First-principles data

LAK on r2SCAN geometries predicts that tetragonal SnO2 (P42/mnm) with 6.25% of the Sn atoms replaced by Nb (1.7×10²¹ cm⁻³) (periodic array of neutral dopants, at the undoped r2SCAN lattice, no spin-orbit coupling) (remark: not checked against measurements; dopant states pin the Fermi level, so the carrier count is an estimate) has a mean energy of the lowest majority-spin Nb d level in the conduction band (above the valence band edge) of 2.69 eV, a bottom of the lowest majority-spin Nb d level in the conduction band (above the valence band edge) of 2.60 eV, a top of the lowest majority-spin Nb d level in the conduction band (above the valence band edge) of 2.75 eV, an electron occupancy of the lowest spin-up (majority) Nb d level in the conduction band of 93 % and a share on Nb of the lowest majority-spin Nb d level in the conduction band of 76 %. TASK on r2SCAN geometries gives P42/mnm SnO2 containing 8.6×10²⁰ Nb atoms/cm³ in place of 3.12% of the Sn atoms (periodic array of neutral dopants, at the undoped r2SCAN lattice, no spin-orbit coupling) (remark: not checked against measurements; dopant states pin the Fermi level, so the carrier count is an estimate) a mean energy of the lowest majority-spin Nb d level in the conduction band (above the valence band edge) of 3.21 eV, a bottom of the lowest majority-spin Nb d level in the conduction band (above the valence band edge) of 3.19 eV, a top of the lowest majority-spin Nb d level in the conduction band (above the valence band edge) of 3.23 eV, an electron occupancy of the lowest spin-up (majority) Nb d level in the conduction band of 88 % and a share on Nb of the lowest majority-spin Nb d level in the conduction band of 74 %. r²SCAN gives Nb-doped β-Ga2O3 (C2/m, 4.17% of Ga sites substituted, 1.6×10²¹ cm⁻³) (periodic array of neutral dopants, site beside 6 O, at the undoped r2SCAN lattice, site symmetry m, no spin-orbit coupling) (remark: not checked against measurements; dopant states pin the Fermi level, so the carrier count is an estimate) a mean energy of the lowest majority-spin Nb d level in the conduction band (above the valence band edge) of 3.23 eV, a bottom of the lowest majority-spin Nb d level in the conduction band (above the valence band edge) of 3.17 eV, a top of the lowest majority-spin Nb d level in the conduction band (above the valence band edge) of 3.27 eV, an electron occupancy of the lowest spin-up (majority) Nb d level in the conduction band of 100 % and a share on Nb of the lowest majority-spin Nb d level in the conduction band of 80 %. r²SCAN predicts that tetragonal SnO2 (P42/mnm) with 4.17% of the Sn atoms replaced by Nb (1.1×10²¹ cm⁻³) (periodic array of neutral dopants, at the undoped r2SCAN lattice, no spin-orbit coupling) (remark: not checked against measurements; dopant states pin the Fermi level, so the carrier count is an estimate) has a mean energy of the lowest majority-spin Nb d level in the conduction band (above the valence band edge) of 2.57 eV, a bottom of the lowest majority-spin Nb d level in the conduction band (above the valence band edge) of 2.53 eV, a top of the lowest majority-spin Nb d level in the conduction band (above the valence band edge) of 2.59 eV, an electron occupancy of the lowest spin-up (majority) Nb d level in the conduction band of 78 % and a share on Nb of the lowest majority-spin Nb d level in the conduction band of 74 %. LAK on r2SCAN geometries predicts that Nb-doped ZnO (P63mc, 2.78% of Zn sites substituted, 1.2×10²¹ cm⁻³) (periodic array of neutral dopants, at the undoped r2SCAN lattice, site symmetry m, no spin-orbit coupling) (remark: not checked against measurements; another form is close in energy, and other methods may prefer it) has a mean energy of the lowest majority-spin Nb d level in the conduction band (above the valence band edge) of 2.55 eV, a bottom of the lowest majority-spin Nb d level in the conduction band (above the valence band edge) of 2.41 eV, a top of the lowest majority-spin Nb d level in the conduction band (above the valence band edge) of 2.68 eV, an electron occupancy of the lowest spin-up (majority) Nb d level in the conduction band of 93 % and a share on Nb of the lowest majority-spin Nb d level in the conduction band of 72 %.